Computed values

water-solvated [Nb(C6H6O7)(OH)3] complex, distorted octahedral, singlet, ligand bound by 1 alcohol O and 2 carboxyl O, protonated at carboxyl O ×2; ligand, in any protonation state: citrate
functional: B3LYP-D4/C-PCM with no outer waters
bond length from Nb to the ligand's alcohol O: 1.970 Å
shortest Nb–O(carboxyl) bond length: 2.114 angstrom
greatest interatomic distance between niobium and a carboxyl oxygen bonded to it: 2.338 angstrom
d_min(Nb–OH): 1.887 angstrom
largest Nb–O(hydroxido) bond distance: 1.902 angstrom